Simulation summary

Crystal & Space group & Method & E$_f$ [eV/atom] \\
\hline
SrMgBi2 & P4/nmm & r2SCAN+rVV10 & -0.73 \\